Compound & Case & Method & Remark & Co–O distance in the transition state, breaking bond [Å] & abs(ν_imag) at the TS, rigid slab [cm⁻¹] & Q_ads^TS (Bader, net) [e] & ZPE correction to E_a,fwd [eV] \\
\hline
reaction Co(acac)2* → Co(acac)* + acac* on Si-terminated CoSi2(111) precovered with 8.1 H per nm² & 1.49 nm² cell, acac: acetylacetonate & rev-vdW-DF2 & the layer has a lower arrangement that the search missed; DFT didn't follow the whole path & 2.31 & 116 & -2.22 & -0.06 \\